R-3m BaGeF6(11-20) on R-3c Al2O3(0001) was studied in r2SCAN+rVV10 with HSE06 band edges, where its valence-band offset (BaGeF6 minus Al2O3) equals -1.84 eV and its conduction-band offset (BaGeF6 minus Al2O3) equals -1.48 eV.
Within r2SCAN+rVV10 with HSE06 band edges, Pm-3m BaSnO3(110) on Cm ScAl3N4(010) [wurtzite (11-20)] is found to have a valence-band offset (BaSnO3 minus ScAl3N4) of -1.92 eV and a conduction-band offset (BaSnO3 minus ScAl3N4) of -4.37 eV.
Fm-3m SrO(100) on P63/mmc GaS(0001) was studied in r2SCAN+rVV10 with HSE06 band edges, where its valence-band offset (SrO minus GaS) equals 0.874 eV and its conduction-band offset (SrO minus GaS) equals 3.37 eV.
Within r2SCAN+rVV10 with HSE06 band edges, a hexagonal ZnS (10-10) [4H polytype]/AlNbO4 (001) junction is found to have a valence-band offset (ZnS minus AlNbO4) of 2.21 eV and a conduction-band offset (ZnS minus AlNbO4) of 0.536 eV.
Within r2SCAN+rVV10 with HSE06 band edges, a Rb2Se (111)/BaSnO3 (100) junction is found to have a valence-band offset (Rb2Se minus BaSnO3) of 1.65 eV and a conduction-band offset (Rb2Se minus BaSnO3) of 1.70 eV.
a K2O (110)/Cu2CdGeTe4 (001) junction was studied in r2SCAN+rVV10 with HSE06 band edges, where its valence-band offset (K2O minus Cu2CdGeTe4) equals -0.973 eV and its conduction-band offset (K2O minus Cu2CdGeTe4) equals 1.72 eV.
a ThOSe (001)/CaSe (100) junction, coincidence cell 2 was studied in r2SCAN+rVV10 with HSE06 band edges, where its valence-band offset (ThOSe minus CaSe) equals -1.09 eV and its conduction-band offset (ThOSe minus CaSe) equals -2.62 eV.
a CaTiO3 (010)/AlGa3N4 (010) [wurtzite (11-20)] junction was studied in r2SCAN+rVV10 with HSE06 band edges, where its valence-band offset (CaTiO3 minus AlGa3N4) equals -0.993 eV and its conduction-band offset (CaTiO3 minus AlGa3N4) equals -0.799 eV.
P4/nmm LaCuOSe(102) on F-43m ZnSe(100) was studied in r2SCAN+rVV10 with HSE06 band edges, where its valence-band offset (LaCuOSe minus ZnSe) equals 0.574 eV and its conduction-band offset (LaCuOSe minus ZnSe) equals 0.856 eV.
a MgAl2O4 (110)/SrTiO3 (110) junction was studied in r2SCAN+rVV10 with HSE06 band edges, where its valence-band offset (MgAl2O4 minus SrTiO3) equals -0.439 eV and its conduction-band offset (MgAl2O4 minus SrTiO3) equals 3.50 eV.
Within r2SCAN+rVV10 with HSE06 band edges, a Cu3TaS4 (110)/CuGaS2 (110) junction is found to have a valence-band offset (Cu3TaS4 minus CuGaS2) of 0.0328 eV and a conduction-band offset (Cu3TaS4 minus CuGaS2) of 0.696 eV.
a zinc-blende BN (110)/Ca3VN3 (100) junction, coincidence cell 2 was studied in r2SCAN+rVV10 with HSE06 band edges, where its valence-band offset (BN minus Ca3VN3) equals -3.68 eV and its conduction-band offset (BN minus Ca3VN3) equals 0.202 eV.